Calculated properties

Calculations on the net reaction MoF6(gas) + 6 Al(CH3)3(gas) → Mo(solid) + 6 Al(CH3)2F(gas) + 3 C2H6(gas) with ωB97M(2) with measured sublimation enthalpies (remark: the same calculation in ωB97M-V missed its lab check) yield a ΔrH(298 K) of -10.35 eV.
With ωB97M-V with measured sublimation enthalpies and rev-vdW-DF2's formation energy of the solid, we obtain for the reaction 2 Ru(EtCp)2(g) + 3 SiH2Cl2(g) → Ru2Si3(s) + 4 cyclo[C(CHCH3)CHCHCHCH](g) + 2 H2(g) + 6 HCl(g) (remark: this method missed its lab check) a ΔrH(298 K) of 6.40 eV.
Calculations on the reaction Nb(CH3O)5(g) + 2/3 Si3H8(g) → NbSi2(s) + 5 CO(g) + 61/6 H2(g) with CCSD(T) with measured sublimation enthalpies and rev-vdW-DF2's formation energy of the solid yield a ΔrH(298 K) of 5.19 eV.
Calculations on the reaction Ir(cod)Cp(g) + 7/6 HCHO(g) → Ir(s) + 17/6 CpH(g) + 7/6 H2O(g) (cod: 1,5-cyclooctadiene) with ωB97M(2) with measured sublimation enthalpies (remark: the same calculation in ωB97M-V missed its lab check) yield a ΔrH(298 K) of 1.00 eV.
With ωB97M-V with measured sublimation enthalpies, we obtain for the reaction Ru(CH2CHCH2)2(cod)(g) + 5/3 chd(g) → Ru(s) + 5/3 cyclo[CH2CH2CH2CH2CHCH](g) + 14/3 CH2CCH2(g) (chd: 1,3-cyclohexadiene, cod: 1,5-cyclooctadiene) (remark: this method missed its lab check) a ΔrH(298 K) of 4.27 eV.
With CCSD(T) with measured sublimation enthalpies, we obtain for the reaction Pt(CH3)3Cp(g) + 2 H2(g) → Pt(s) + CpH(g) + 3 CH4(g) a ΔrH(298 K) of -3.32 eV.
Calculations on the reaction Pt(PF3)4(gas) + 1/2 Si2H6(gas) ⟶ PtSi(solid) + 4 PF3(gas) + 3/2 H2(gas) with CCSD(T) with measured sublimation enthalpies and rev-vdW-DF2's formation energy of the solid yield a ΔrH(298 K) of 0.02 eV.
With CCSD(T) with measured sublimation enthalpies, we obtain for the reaction Rh(CH2CHCH2)3(g) + 18 N2O(g) → Rh(s) + 9 CO2(g) + 15/2 H2(g) + 18 N2(g) a ΔrH(298 K) of -55.13 eV.
With CCSD(T) with measured sublimation enthalpies and rev-vdW-DF2's formation energy of the solid, we obtain for the reaction 2 PtCl2(CO)2(g) + 4 Si2Cl6(g) → Pt2Si(s) + 7 SiCl4(g) + 4 CO(g) a ΔrH(298 K) of -5.48 eV.
With CCSD(T) with measured sublimation enthalpies and rev-vdW-DF2's formation energy of the solid, we obtain for the reaction Ru(C6H6)(chd)(g) + Al(CH3)3(g) → RuAl(s) + chd(g) + 25/21 C6H6(g) + 3/14 H2(g) + 13/7 CH4(g) (chd: 1,3-cyclohexadiene) a ΔrH(298 K) of -2.54 eV.
Calculations on the reaction Ni(CH2CHCH2)Cp(g) + 1/3 Si3H8(g) → NiSi(s) + 8/5 CpH(g) + 23/15 H2(g) with ωB97M(2) with measured sublimation enthalpies and rev-vdW-DF2's formation energy of the solid (remark: the same calculation in ωB97M-V missed its lab check) yield a ΔrH(298 K) of -0.22 eV.
With ωB97M-V with measured sublimation enthalpies and rev-vdW-DF2's formation energy of the solid, we obtain for the reaction Ni(acac)2(g) + 4 SiH3Cl(g) → NiSi2(s) + 2 SiCl2(g) + 3 C2H2(g) + 4 CO(g) + 10 H2(g) (acac: acetylacetonate) (remark: this method missed its lab check) a ΔrH(298 K) of 11.91 eV.
Calculations on the reaction Ni(CO)4(g) + Al(CH3)3(g) → NiAl(s) + 3/2 C2H6(g) + 4 CO(g) with ωB97M(2) with measured sublimation enthalpies and rev-vdW-DF2's formation energy of the solid (remark: the same calculation in ωB97M-V missed its lab check) yield a ΔrH(298 K) of 2.00 eV.
Calculations on the reaction Ti(CH3)2Cp2(g) + 7/2 [AlCl3]2(g) + 17/2 H2(g) → Al3Ti(s) + 2 AlCp(g) + 2 Al(CH3)Cl2(g) + 17 HCl(g) with ωB97M-V with measured sublimation enthalpies and rev-vdW-DF2's formation energy of the solid (remark: this method missed its lab check) yield a ΔrH(298 K) of 22.95 eV.
With ωB97M-V with measured sublimation enthalpies and rev-vdW-DF2's formation energy of the solid, we obtain for the reaction 3 IrF6(g) + 19/6 Si3H8(g) → Ir3Si5(s) + 9/2 SiF4(g) + 38/3 H2(g) (remark: this method missed its lab check) a ΔrH(298 K) of -53.20 eV.
With ωB97M(2) with measured sublimation enthalpies and rev-vdW-DF2's formation energy of the solid, we obtain for the reaction CoCp2(g) + AlI3(g) + 5 H2(g) → CoAl(s) + 2 CH3CHCH2(g) + 2 C2H4(g) + 3/2 I2(g) (remark: the same calculation in ωB97M-V missed its lab check) a ΔrH(298 K) of 1.55 eV.
With ωB97M-V with measured sublimation enthalpies and rev-vdW-DF2's formation energy of the solid, we obtain for the reaction Ta(N(CH3)2)5(g) + 3 Al(CH3CH(CH2)CH3)3(g) → Al3Ta(s) + 9/2 CH3CH(CH3)CH3(g) + 9/2 CH3C(CH2)CH3(g) + 5 CH3NCH2(g) + 5/2 H2(g) (remark: this method missed its lab check) a ΔrH(298 K) of 5.39 eV.
Calculations on the reaction 2 Ir(acac)3(g) + 9 Al(N(CH3)2)3(g) → Ir2Al9(s) + 15 CH3NCH2(g) + 12 C2H4(g) + 12 HCN(g) + 12 CO(g) + 45/2 H2(g) + 6 CH4(g) (acac: acetylacetonate) with ωB97M(2) with measured sublimation enthalpies and rev-vdW-DF2's formation energy of the solid (remark: the same calculation in ωB97M-V missed its lab check) yield a ΔrH(298 K) of 50.65 eV.
Calculations on the reaction Ta((CH3)3CN)(N(CH3)2)3(g) + 4 SiH3Cl(g) → TaSi2(s) + CH3C(CH2)CH3(g) + 2 CH3NCH2(g) + 2 SiCl2(g) + 2 HCN(g) + 19/2 H2(g) with ωB97M-V with measured sublimation enthalpies and rev-vdW-DF2's formation energy of the solid (remark: this method missed its lab check) yield a ΔrH(298 K) of 7.83 eV.
With ωB97M(2) with measured sublimation enthalpies and rev-vdW-DF2's formation energy of the solid, we obtain for the reaction 1/2 [CoCl2]2(g) + 6 SiH2I2(g) → CoSi2(s) + 3 SiI4(g) + SiCl2(g) + 6 H2(g) (remark: the same calculation in ωB97M-V missed its lab check) a ΔrH(298 K) of -1.90 eV.
Calculations on the reaction Cu(acac)2(g) + 8 Al(CH3)2Cl(g) → CuAl2(s) + 2 Al(acac)(CH3)2(g) + 4 Al(CH3)Cl2(g) + 8 CH3(g) (acac: acetylacetonate) with ωB97M-V with measured sublimation enthalpies and rev-vdW-DF2's formation energy of the solid (remark: this method missed its lab check) yield a ΔrH(298 K) of 9.20 eV.
Calculations on the reaction 1/2 [CoCl2]2(g) + H2(g) → Co(s) + 2 HCl(g) with ωB97M(2) with measured sublimation enthalpies (remark: the same calculation in ωB97M-V missed its lab check) yield a ΔrH(298 K) of -0.16 eV.
With ωB97M(2) with measured sublimation enthalpies and rev-vdW-DF2's formation energy of the solid, we obtain for the reaction Ru(chd)(CO)3(g) + 6 AlH3(N(CH3)3)(g) → RuAl6(s) + C6H6(g) + 6 N(CH3)3(g) + 3 CO(g) + 10 H2(g) (chd: 1,3-cyclohexadiene) (remark: the same calculation in ωB97M-V missed its lab check) a ΔrH(298 K) of 0.84 eV.
With CCSD(T) with measured sublimation enthalpies and rev-vdW-DF2's formation energy of the solid, we obtain for the reaction Ru(CO)4(g) + 2 [Al(CH3)2Cl]2(g) → RuAl2(s) + 2 Al(CH3)Cl2(g) + 4 CO(g) + 6 CH3(g) a ΔrH(298 K) of 11.63 eV.
With ωB97M(2) with measured sublimation enthalpies and rev-vdW-DF2's formation energy of the solid, we obtain for the reaction Co(CH2CHCH2)(CO)3(g) + SiH3Cl(g) → CoSi(s) + 1/2 C2H4(g) + C2H2(g) + 3 CO(g) + 3/2 H2(g) + HCl(g) (remark: the same calculation in ωB97M-V missed its lab check) a ΔrH(298 K) of 5.21 eV.
Calculations on the reaction 5 [AlH(CH3)2]2(g) + TiI4(g) → TiAl2(s) + 4 Al(CH3)3(g) + 4 Al(CH3)2I(g) + 5 H2(g) with ωB97M-V with measured sublimation enthalpies and rev-vdW-DF2's formation energy of the solid (remark: this method missed its lab check) yield a ΔrH(298 K) of 0.51 eV.